Relaxed structures from a DFT study of these cases:
- a Si dangling bond (backed by two C and one N) with added F near the interface of nitrided SiO2 on 4H-SiC(11-20)
- a Si dangling bond (backed by two C and one N) near the interface of nitrided SiO2 on 4H-SiC(11-20)

They can include metastable forms and reference structures, such as a clean host or a free molecule. Learned potentials proposed many of the starting structures, and made any amorphous part.

A periodic cell (C68FH4N12O60Si107, charge +1), relaxed in r2SCAN:
252
Lattice="10.6618 0 0 0 10.0772 0 0.2082 1.0451 27.3764" pbc="T T T"
C 2.75 2.161 0.531
Si 2.658 0.201 0.566
Si 0.972 2.907 0.589
Si 9.973 5.415 0.643
Si 8.038 0.428 0.706
Si 4.623 5.317 0.731
Si 6.226 7.847 0.684
Si 0.952 7.879 0.736
C 6.326 9.719 0.682
Si 6.296 2.884 0.753
N 0.902 4.673 0.781
N 1.026 9.64 0.825
N 7.879 2.179 0.892
N 6.244 4.636 0.868
N 4.653 7.069 0.879
N 10.032 7.166 0.878
Si 0.096 0.274 2.138
C 0.066 2.16 2.101
Si 8.938 2.808 2.15
C 8.964 4.698 2.097
Si 1.85 5.306 2.118
C 7.231 7.203 2.132
C 3.642 9.693 2.105
C 8.985 9.732 2.141
Si 5.399 0.296 2.176
C 5.375 2.18 2.223
Si 3.61 2.777 2.164
C 3.614 4.676 2.174
Si 7.198 5.316 2.163
C 1.901 7.188 2.18
Si 3.672 7.788 2.171
Si 9.003 7.831 2.155
C 0.963 4.675 3.646
Si 2.745 0.254 3.681
Si 8.094 0.28 3.714
C 2.722 2.154 3.7
C 8.093 2.183 3.735
Si 0.945 2.783 3.679
Si 6.301 2.798 3.737
C 6.324 4.693 3.731
Si 4.538 5.31 3.706
Si 9.853 5.315 3.686
C 4.547 7.21 3.734
C 9.859 7.216 3.729
Si 0.983 7.836 3.707
Si 6.328 7.832 3.705
C 0.962 9.727 3.714
C 6.312 9.724 3.712
Si 1.868 5.314 5.124
Si 3.631 2.784 5.241
C 3.651 4.68 5.238
C 1.872 7.214 5.24
C 3.639 9.723 5.246
Si 0.08 0.282 5.252
Si 5.422 0.271 5.253
C 0.076 2.173 5.255
C 5.411 2.166 5.273
Si 8.964 2.792 5.274
C 8.981 4.682 5.256
Si 7.212 5.314 5.256
C 7.205 7.208 5.259
Si 3.653 7.837 5.251
Si 8.977 7.832 5.263
C 8.97 9.72 5.266
C 1.004 4.696 6.632
Si 2.746 0.276 6.79
Si 8.08 0.263 6.809
C 2.741 2.168 6.797
C 8.076 2.159 6.827
Si 0.975 2.793 6.787
Si 6.297 2.779 6.811
C 6.34 4.669 6.8
Si 4.595 5.307 6.753
Si 9.874 5.32 6.792
C 4.538 7.207 6.801
C 9.864 7.209 6.815
Si 6.315 7.83 6.795
Si 0.965 7.865 6.762
C 0.964 9.737 6.804
C 6.3 9.717 6.805
Si 2.105 5.482 7.882
Si 3.605 2.776 8.346
C 3.684 4.68 8.29
C 1.892 7.248 8.284
C 7.183 7.189 8.345
Si 3.667 7.863 8.341
C 3.63 9.734 8.348
Si 5.41 10.349 8.343
C 0.075 2.17 8.375
C 5.388 2.164 8.351
Si 8.948 2.768 8.379
C 8.977 4.659 8.38
Si 7.183 5.296 8.359
Si 8.963 7.803 8.357
C 8.96 9.697 8.363
Si 0.071 10.33 8.363
F 1.085 4.794 8.963
C 8.042 2.136 9.924
C 2.694 2.153 9.919
Si 6.26 2.769 9.9
C 6.261 4.66 9.9
Si 4.49 5.306 9.886
C 9.84 7.138 9.906
C 4.505 7.198 9.896
Si 0.964 7.761 9.882
Si 6.291 7.807 9.888
C 0.947 9.664 9.924
C 6.279 9.695 9.881
Si 2.727 10.316 9.909
Si 8.059 10.314 9.907
Si 0.871 2.607 10.029
Si 9.661 5.257 10.036
C 0.669 4.45 10.386
C 5.369 2.144 11.431
C 3.598 4.652 11.434
C 1.84 7.15 11.424
C 7.157 7.167 11.427
Si 5.392 10.318 11.421
C 10.647 2.032 11.534
Si 8.873 2.706 11.517
Si 3.578 2.756 11.473
C 8.815 4.608 11.549
Si 7.077 5.274 11.486
Si 3.625 7.796 11.456
Si 8.947 7.776 11.451
C 3.6 9.692 11.46
C 8.916 9.657 11.457
Si 10.694 10.238 11.518
Si 1.834 5.263 11.584
Si 6.22 2.753 13.009
Si 4.449 5.279 13.03
Si 9.793 5.258 13.03
C 9.866 7.143 12.984
C 4.53 7.16 13.022
Si 0.974 7.761 13.002
Si 6.298 7.784 12.99
C 6.27 9.675 12.962
Si 2.69 10.317 13.021
Si 8.046 10.271 13.038
C 2.643 2.127 13.055
C 7.984 2.096 13.083
Si 0.859 2.676 13.078
C 0.885 4.588 13.071
C 6.213 4.644 13.053
C 0.937 9.639 13.106
N 5.194 2.12 14.273
N 3.455 4.607 14.332
N 1.997 7.075 14.256
N 7.296 7.117 14.288
N 10.545 1.972 14.384
N 8.989 9.551 14.368
Si 5.328 10.435 14.392
Si 3.618 2.853 14.497
Si 1.849 5.35 14.491
Si 7.2 5.36 14.505
Si 3.572 7.804 14.497
Si 8.908 7.794 14.468
C 3.63 9.667 14.497
Si 8.957 2.735 14.592
C 8.957 4.642 14.603
Si 10.576 10.294 14.604
H 3.117 10.023 15.401
O 6.345 10.096 15.587
H 8.367 2.233 15.85
O 6.41 4.911 15.833
O 0.884 5.157 15.802
O 9.607 7.091 15.778
O 4.177 7.291 15.909
O 3.116 2.5 16.016
Si 9.936 5.482 15.977
O 0.43 9.853 16.103
O 4.118 4.662 17.149
Si 6.384 10.001 17.175
Si 5.7 5.03 17.265
Si 3.305 3.296 17.442
Si 4.617 7.581 17.441
O 9.478 5.03 17.453
O 5.119 9.105 17.616
O 7.764 9.322 17.597
Si 0.514 9.956 17.742
O 6.388 1.402 17.772
O 5.811 6.548 17.791
O 0.342 1.432 18.123
O 1.863 3.555 18.086
O 6.375 3.98 18.277
O 1.951 9.454 18.286
O 4.195 2.476 18.526
O 3.386 7.33 18.45
O 10.069 9.113 18.585
Si 5.805 2.539 18.734
Si 0.911 2.637 19.023
Si 9.842 5.001 19.031
Si 8.514 9.257 19.024
O 0.401 6.035 19.318
Si 2.733 8.506 19.349
O 10.299 3.516 19.475
O 7.87 7.996 19.796
O 8.257 10.568 19.95
O 8.592 5.465 19.955
O 3.953 9.284 20.062
O 6.288 2.296 20.237
O 1.806 2.119 20.258
O 1.765 7.909 20.499
Si 0.643 6.784 20.741
Si 8.416 6.855 20.792
Si 7.201 1.181 20.977
O 9.886 7.398 21.24
Si 4.56 9.755 21.48
O 6.146 10.119 21.471
Si 2.352 1.818 21.734
O 3.741 1.017 21.833
O 1.038 5.702 21.884
O 8.055 1.946 22.123
O 7.448 6.634 22.055
O 1.17 0.973 22.461
O 4.296 8.561 22.537
O 2.658 3.16 22.596
O 9.697 4.095 22.623
O 7.013 4.211 22.936
Si 8.337 3.269 23.027
Si 0.19 5.137 23.147
Si 6.835 5.783 23.302
O 5.3 6.291 23.573
Si 4.948 7.872 23.839
O 10.177 6.342 23.955
O 6.398 8.533 24.044
Si 1.043 10.845 24.057
Si 2.338 3.391 24.166
O 1.223 4.54 24.228
O 10.162 10.712 24.445
O 1.948 9.595 24.494
O 8.609 2.792 24.56
O 7.685 5.975 24.678
O 1.679 2.06 24.805
O 8.899 8.258 25.006
O 7.581 10.53 24.998
O 3.63 3.754 25.055
Si 9.098 6.658 25.09
O 4.033 8.223 25.142
Si 8.917 1.337 25.178
Si 7.45 8.941 25.167
Si 2.877 9.187 25.746
Si 4.075 4.018 26.578
O 9.537 6.142 26.562
O 6.946 8.416 26.608
O 3.419 10.506 26.597
H 0.429 3.617 26.743
O 9.192 1.33 26.768
O 5.625 3.498 26.806
O 4.148 5.647 26.804
O 1.901 8.393 26.768
H 5.998 11.111 27.166

A periodic cell (C68FH4N12O60Si107, charge -1), relaxed in r2SCAN:
252
Lattice="10.6618 0 0 0 10.0772 0 0.2082 1.0451 27.3764" pbc="T T T"
Si 2.638 0.173 0.591
C 2.725 2.134 0.553
Si 0.95 2.885 0.63
Si 8.015 0.402 0.724
Si 9.954 5.388 0.677
Si 6.197 7.818 0.706
C 6.303 9.691 0.69
Si 6.269 2.855 0.777
N 0.88 4.648 0.84
Si 4.589 5.289 0.773
Si 0.936 7.844 0.758
N 1.006 9.609 0.822
N 7.855 2.154 0.892
N 6.214 4.609 0.885
N 4.623 7.042 0.892
N 10.009 7.14 0.875
C 0.043 2.131 2.118
C 8.935 4.669 2.11
C 7.206 7.173 2.138
C 3.62 9.663 2.113
C 8.965 9.702 2.142
Si 0.078 0.24 2.152
Si 5.378 0.266 2.193
C 5.348 2.149 2.234
Si 3.584 2.749 2.2
Si 8.913 2.778 2.167
C 3.584 4.645 2.21
Si 1.821 5.279 2.197
Si 7.166 5.287 2.191
C 1.874 7.159 2.201
Si 3.645 7.756 2.2
Si 8.982 7.801 2.166
Si 2.72 0.222 3.703
Si 8.075 0.246 3.73
C 2.696 2.123 3.72
C 8.064 2.148 3.733
Si 0.919 2.761 3.716
C 0.938 4.651 3.736
C 6.286 4.663 3.748
Si 9.823 5.286 3.72
C 9.831 7.188 3.724
Si 0.958 7.798 3.745
Si 6.296 7.802 3.725
C 0.939 9.692 3.708
C 6.291 9.693 3.714
Si 6.274 2.769 3.757
Si 4.496 5.28 3.758
C 4.517 7.179 3.751
C 3.627 9.69 5.244
Si 5.396 0.241 5.261
Si 0.071 0.259 5.256
C 0.049 2.15 5.258
C 5.386 2.139 5.28
Si 3.606 2.76 5.274
Si 8.937 2.764 5.275
C 3.609 4.647 5.282
C 8.934 4.64 5.252
Si 1.829 5.281 5.281
Si 7.167 5.286 5.284
C 1.849 7.173 5.266
C 7.169 7.18 5.258
Si 3.621 7.801 5.284
Si 8.945 7.795 5.267
C 8.948 9.694 5.27
C 0.994 9.754 6.741
Si 8.037 0.261 6.813
C 2.734 2.149 6.818
C 8.05 2.153 6.814
Si 0.946 2.761 6.815
Si 6.277 2.767 6.82
C 0.947 4.646 6.816
C 6.278 4.654 6.821
Si 4.502 5.282 6.825
Si 9.824 5.269 6.8
C 9.802 7.125 6.756
C 4.514 7.178 6.816
Si 0.956 7.804 6.818
Si 6.284 7.803 6.808
C 6.267 9.691 6.798
Si 2.739 10.335 6.795
C 7.158 7.176 8.348
Si 5.388 10.317 8.35
C 5.396 2.135 8.355
C 10.72 2.153 8.359
Si 3.624 2.76 8.365
Si 8.941 2.761 8.367
C 3.628 4.634 8.362
C 8.938 4.646 8.358
Si 1.853 5.264 8.36
Si 7.167 5.288 8.36
C 1.916 7.119 8.355
Si 3.633 7.792 8.365
Si 8.945 7.803 8.357
F 0.073 8.473 8.368
C 3.61 9.692 8.359
C 8.859 9.754 8.357
Si 10.722 10.328 8.37
C 2.73 2.149 9.915
C 8.046 2.149 9.924
Si 0.939 2.756 9.906
Si 6.273 2.768 9.895
C 0.945 4.641 9.904
C 6.277 4.655 9.903
Si 4.505 5.285 9.899
Si 9.818 5.26 9.917
C 4.521 7.181 9.916
Si 0.961 7.798 9.899
Si 6.292 7.803 9.892
C 6.27 9.691 9.894
Si 2.74 10.332 9.929
Si 8.04 10.335 9.904
C 9.805 7.115 9.958
C 0.995 9.747 10.009
C 5.388 2.15 11.431
C 3.625 4.661 11.443
Si 1.837 5.274 11.432
Si 7.155 5.287 11.442
C 1.859 7.174 11.438
C 7.173 7.184 11.434
Si 8.962 7.791 11.446
C 8.946 9.694 11.45
Si 5.403 10.323 11.424
C 10.704 2.143 11.458
Si 8.92 2.747 11.476
Si 3.6 2.772 11.456
C 8.92 4.627 11.467
Si 3.633 7.801 11.455
C 3.627 9.699 11.476
Si 10.73 10.325 11.5
C 2.668 2.147 13.044
Si 0.892 2.728 13.017
Si 6.255 2.771 12.985
C 0.935 4.63 12.988
C 6.267 4.661 13.026
Si 4.484 5.293 13.001
Si 9.846 5.284 12.964
C 4.556 7.174 13.031
C 9.892 7.171 12.986
Si 0.999 7.791 12.985
Si 6.319 7.799 12.984
C 6.301 9.693 12.966
Si 2.709 10.338 13.013
Si 8.078 10.295 13.015
C 8.02 2.121 13.057
C 0.955 9.68 13.109
N 10.579 2.008 14.342
N 5.226 2.144 14.267
N 3.495 4.628 14.323
N 2.015 7.11 14.265
N 7.324 7.14 14.292
Si 1.883 5.375 14.417
N 9.012 9.58 14.368
Si 5.351 10.458 14.374
Si 8.993 2.763 14.544
Si 3.644 2.875 14.466
Si 7.243 5.381 14.467
Si 3.592 7.823 14.486
Si 8.94 7.817 14.453
C 3.656 9.689 14.495
C 8.998 4.667 14.556
Si 10.601 10.331 14.574
H 3.148 10.046 15.401
O 6.347 10.123 15.596
O 0.919 5.154 15.741
H 8.417 2.274 15.819
O 6.465 4.931 15.818
O 9.635 7.108 15.776
Si 9.979 5.497 15.919
O 4.189 7.324 15.921
O 3.147 2.521 16.002
O 0.434 9.903 16.104
O 4.155 4.685 17.143
Si 5.74 5.05 17.233
Si 6.402 10.015 17.172
Si 3.337 3.32 17.412
O 9.543 5.04 17.417
Si 4.644 7.596 17.439
O 5.149 9.117 17.649
O 7.784 9.335 17.595
Si 0.528 9.975 17.727
O 6.423 1.406 17.799
O 5.841 6.562 17.786
O 1.903 3.575 18.087
O 0.38 1.444 18.152
O 6.406 3.999 18.261
O 1.957 9.444 18.278
O 4.221 2.499 18.511
O 3.431 7.341 18.479
O 10.086 9.142 18.594
Si 5.828 2.565 18.721
Si 0.95 2.664 19.023
Si 9.88 5.024 18.991
Si 8.529 9.28 19.018
O 0.435 6.055 19.313
Si 2.747 8.517 19.347
O 10.336 3.547 19.47
O 7.886 8.024 19.805
O 8.624 5.492 19.914
O 8.265 10.589 19.95
O 3.939 9.332 20.069
O 6.299 2.332 20.236
O 1.831 2.155 20.278
O 1.789 7.916 20.51
Si 0.662 6.794 20.741
Si 8.435 6.865 20.774
Si 7.206 1.207 20.967
O 9.902 7.407 21.235
Si 4.562 9.782 21.484
O 6.147 10.149 21.465
Si 2.356 1.836 21.755
O 3.75 1.041 21.866
O 1.039 5.712 21.893
O 7.467 6.624 22.035
O 8.061 1.962 22.121
O 1.175 0.976 22.468
O 4.308 8.575 22.528
O 2.647 3.173 22.625
O 9.69 4.113 22.639
O 7.009 4.217 22.937
Si 8.334 3.277 23.037
Si 0.185 5.157 23.159
Si 6.843 5.794 23.294
O 5.306 6.301 23.552
Si 4.945 7.88 23.838
O 10.174 6.368 23.96
O 6.399 8.529 24.044
Si 1.026 10.844 24.066
Si 2.318 3.397 24.196
O 1.209 4.553 24.243
O 10.138 10.716 24.429
O 1.924 9.592 24.508
O 8.596 2.789 24.564
O 7.693 5.982 24.668
O 1.645 2.064 24.814
O 8.888 8.261 25.036
O 7.564 10.526 24.992
O 3.608 3.748 25.082
Si 9.101 6.662 25.113
O 4.013 8.223 25.125
Si 8.899 1.332 25.189
Si 7.433 8.938 25.19
Si 2.857 9.176 25.764
Si 4.047 3.996 26.619
O 9.546 6.12 26.568
O 6.904 8.404 26.609
O 3.401 10.496 26.598
O 9.17 1.312 26.771
O 5.6 3.478 26.818
H 0.42 3.622 26.767
O 4.117 5.625 26.834
O 1.887 8.37 26.774
H 5.971 11.084 27.177

A periodic cell (C68FH4N12O60Si107, net moment 1 μB), relaxed in r2SCAN:
252
Lattice="10.6618 0 0 0 10.0772 0 0.2082 1.0451 27.3764" pbc="T T T"
C 2.746 2.154 0.534
Si 2.655 0.195 0.576
Si 0.967 2.903 0.598
Si 8.033 0.422 0.715
Si 4.617 5.31 0.738
Si 9.972 5.408 0.653
Si 6.221 7.84 0.692
Si 0.949 7.871 0.744
C 6.322 9.712 0.686
Si 6.291 2.877 0.76
N 0.9 4.668 0.783
N 1.022 9.634 0.824
N 7.875 2.172 0.891
N 6.241 4.63 0.867
N 4.648 7.062 0.877
N 10.027 7.16 0.877
Si 0.094 0.269 2.145
C 0.062 2.155 2.102
C 8.96 4.691 2.098
Si 1.843 5.298 2.135
C 7.228 7.196 2.132
C 3.639 9.685 2.107
C 8.982 9.725 2.143
Si 5.396 0.289 2.183
C 5.37 2.172 2.225
Si 3.605 2.772 2.175
Si 8.935 2.802 2.155
C 3.609 4.669 2.172
Si 7.194 5.308 2.17
C 1.897 7.181 2.181
Si 3.669 7.778 2.179
Si 9 7.823 2.162
Si 2.739 0.247 3.688
Si 8.09 0.273 3.72
C 2.715 2.143 3.701
C 8.088 2.176 3.735
Si 0.941 2.784 3.688
Si 6.296 2.793 3.744
C 0.964 4.673 3.659
C 6.32 4.687 3.728
Si 4.532 5.294 3.713
Si 9.853 5.307 3.697
C 4.543 7.199 3.737
C 9.855 7.209 3.729
Si 0.979 7.828 3.714
Si 6.322 7.823 3.713
C 0.957 9.719 3.712
C 6.308 9.715 3.713
C 0.07 2.16 5.25
Si 3.63 2.777 5.245
C 3.653 4.654 5.224
Si 1.875 5.309 5.172
C 1.864 7.212 5.239
C 3.636 9.716 5.247
Si 0.076 0.276 5.253
Si 5.419 0.265 5.259
C 5.41 2.157 5.275
Si 8.962 2.79 5.276
C 8.965 4.678 5.253
Si 7.198 5.306 5.264
C 7.203 7.202 5.258
Si 3.647 7.826 5.263
Si 8.975 7.822 5.269
C 8.966 9.711 5.266
C 0.959 4.658 6.634
Si 2.743 0.275 6.795
Si 8.078 0.262 6.81
C 2.738 2.164 6.802
C 8.074 2.157 6.826
Si 0.964 2.791 6.788
Si 6.292 2.785 6.814
C 6.318 4.672 6.8
Si 4.532 5.309 6.771
Si 9.868 5.3 6.795
C 4.544 7.211 6.804
C 9.862 7.198 6.815
Si 6.314 7.825 6.797
Si 0.969 7.862 6.772
C 0.959 9.737 6.802
C 6.303 9.713 6.805
Si 2.175 5.512 7.764
C 3.696 4.643 8.333
C 7.183 7.186 8.346
C 1.891 7.269 8.29
Si 3.659 7.863 8.338
Si 5.412 10.347 8.341
C 0.072 2.162 8.373
C 5.395 2.155 8.351
Si 3.612 2.776 8.357
Si 8.948 2.769 8.376
C 8.964 4.656 8.38
Si 7.173 5.291 8.354
Si 8.963 7.795 8.354
C 3.635 9.736 8.351
C 8.96 9.692 8.362
Si 0.071 10.329 8.363
F 1.081 4.913 8.953
C 2.696 2.143 9.923
C 8.043 2.134 9.924
Si 6.261 2.77 9.895
C 6.268 4.659 9.907
Si 4.488 5.288 9.888
C 9.842 7.137 9.906
C 4.506 7.189 9.897
Si 0.969 7.762 9.871
Si 6.289 7.801 9.884
C 0.946 9.668 9.927
C 6.281 9.691 9.882
Si 2.727 10.315 9.906
Si 8.06 10.313 9.903
Si 0.884 2.627 10.004
Si 9.672 5.253 10.022
C 0.692 4.467 10.337
C 5.371 2.144 11.431
C 3.6 4.652 11.447
C 1.842 7.151 11.423
C 7.161 7.169 11.428
Si 3.627 7.79 11.448
Si 8.953 7.777 11.442
Si 5.393 10.316 11.415
C 10.656 2.05 11.522
Si 8.88 2.713 11.507
Si 3.58 2.758 11.467
C 8.825 4.611 11.545
Si 7.086 5.275 11.479
C 3.603 9.689 11.46
C 8.922 9.661 11.456
Si 10.7 10.251 11.506
Si 1.833 5.261 11.567
Si 6.224 2.755 13.002
Si 4.451 5.278 13.026
Si 9.803 5.259 13.018
C 9.871 7.144 12.981
C 4.535 7.16 13.024
Si 0.98 7.763 12.992
Si 6.301 7.784 12.985
C 6.274 9.677 12.962
Si 2.693 10.318 13.014
Si 8.051 10.273 13.029
C 2.646 2.127 13.057
C 7.989 2.099 13.079
Si 0.865 2.684 13.066
C 0.893 4.593 13.069
C 6.219 4.645 13.053
C 0.94 9.643 13.102
N 5.199 2.123 14.274
N 3.462 4.609 14.341
N 1.999 7.08 14.258
N 7.301 7.119 14.289
N 10.55 1.975 14.379
N 8.991 9.554 14.367
Si 5.331 10.438 14.384
Si 3.621 2.854 14.49
Si 1.854 5.352 14.482
Si 7.207 5.362 14.495
Si 3.574 7.805 14.49
Si 8.913 7.795 14.458
C 3.634 9.668 14.494
Si 8.962 2.737 14.58
C 8.964 4.645 14.598
Si 10.58 10.298 14.591
H 3.121 10.026 15.397
O 6.34 10.102 15.59
H 8.375 2.239 15.843
O 6.423 4.917 15.835
O 0.891 5.162 15.803
O 9.61 7.094 15.777
O 4.175 7.299 15.913
O 3.124 2.502 16.018
Si 9.943 5.485 15.964
O 0.429 9.862 16.102
O 4.125 4.668 17.155
Si 6.384 10.004 17.173
Si 5.708 5.036 17.259
Si 3.312 3.301 17.436
O 9.488 5.036 17.448
Si 4.62 7.584 17.439
O 5.124 9.107 17.627
O 7.765 9.326 17.598
Si 0.516 9.96 17.734
O 6.394 1.401 17.783
O 5.815 6.552 17.794
O 0.352 1.434 18.13
O 1.873 3.561 18.09
O 6.381 3.986 18.277
O 1.949 9.451 18.284
O 4.199 2.483 18.527
O 3.396 7.333 18.461
O 10.071 9.123 18.587
Si 5.808 2.546 18.733
Si 0.92 2.643 19.023
Si 9.85 5.007 19.022
Si 8.516 9.265 19.022
O 0.409 6.04 19.319
Si 2.735 8.51 19.349
O 10.306 3.524 19.474
O 7.874 8.004 19.8
O 8.601 5.473 19.949
O 8.258 10.574 19.951
O 3.946 9.3 20.064
O 6.29 2.307 20.239
O 1.809 2.129 20.265
O 1.771 7.912 20.503
Si 0.647 6.787 20.742
Si 8.421 6.86 20.789
Si 7.202 1.189 20.975
O 9.89 7.404 21.239
Si 4.559 9.764 21.481
O 6.145 10.129 21.469
Si 2.351 1.824 21.742
O 3.743 1.026 21.842
O 1.037 5.705 21.887
O 8.056 1.953 22.122
O 7.452 6.635 22.05
O 1.171 0.973 22.462
O 4.298 8.565 22.533
O 2.652 3.165 22.604
O 9.696 4.1 22.628
O 7.013 4.216 22.934
Si 8.336 3.273 23.031
Si 0.188 5.144 23.152
Si 6.836 5.788 23.302
O 5.3 6.296 23.565
Si 4.945 7.876 23.84
O 10.173 6.351 23.954
O 6.396 8.534 24.043
Si 1.037 10.846 24.06
Si 2.334 3.395 24.176
O 1.221 4.547 24.232
O 10.152 10.717 24.436
O 1.942 9.597 24.496
O 8.604 2.793 24.562
O 7.687 5.979 24.674
O 1.666 2.064 24.805
O 8.895 8.262 25.006
O 7.574 10.532 24.989
O 3.627 3.75 25.06
Si 9.098 6.663 25.098
O 4.024 8.225 25.135
Si 8.91 1.337 25.183
Si 7.444 8.943 25.173
Si 2.87 9.188 25.754
Si 4.071 4.012 26.591
O 9.539 6.141 26.562
O 6.937 8.417 26.607
O 3.414 10.507 26.594
H 0.431 3.616 26.747
O 9.184 1.322 26.768
O 5.622 3.492 26.808
O 4.148 5.642 26.801
O 1.892 8.39 26.765
H 5.992 11.106 27.172
